At the r2SCAN+U level, CaGe2MnO6 in No. 15 shows a net spin moment of 0.0 μB per atom.

According to r2SCAN+rVV10, PbMnI4 in P2/m has a maximum atomic magnetic moment μ_max of 4.57 Bohr magnetons, a net magnetization of 0.00 T and a ferromagnetic stabilization energy relative to the lowest competing magnetic order of -2 meV per magnetic atom.

According to DFT-r2SCAN, AgCrS4Zr in No. 74 has a ΔE_f of -1.2 eV/atom.

At the DFT-PBE level, AlZr2 in No. 139 shows a ΔE_f of -0.3 eV/atom.